Computed values

compound; space group; system; method; result
MgCdO2; Pna21; temperature: 300; Boltzmann equation in r²SCAN; "mean κ_lat at room temperature obtained by solving the phonon Boltzmann equation with r2SCAN force constants 11.25 W m-1 K-1; smallest eigenvalue of the κL tensor at room temperature (r2SCAN-BTE) 10.23 W m-1 K-1; κph anisotropy ratio (max/min, 300 K, r2SCAN-BTE) 1.17; mean relative phonon linewidth at room temperature (r2SCAN) 1.0 %; proportion of the phonon thermal conductivity due to interband tunnelling at room temperature in r2SCAN 1.56 %"
ZnGeAsP; I212121; -; r²SCAN+rVV10; "phononic thermal conductivity κph parallel to the crystallographic a axis at room temperature from the BTE at the r2SCAN level 22.84 W m-1 K-1; κL along b at room temperature (r2SCAN, phonon BTE) 24.43 W m-1 K-1; c-axis lattice thermal conductivity at room temperature from the Boltzmann transport equation with r2SCAN 22.35 W m-1 K-1; phonon MFP at 50% of cumulative κL at room temperature from the Boltzmann transport equation with r2SCAN 294.0 nm; directionally averaged lattice thermal conductivity κl at room temperature for a monoisotopic composition (Peierls–Boltzmann equation, r2SCAN) 24.22 W m-1 K-1; r2SCAN BTE 4ph share of heat-carrying phonon scattering at room temperature 8.0 %"